According to GGA-PBEsol, a neutral Y vacancy in LaYSbTe (R3m) (28-atom cell) has a density of states within about 0.4 eV of the Fermi level of 0.349 states/eV per atom.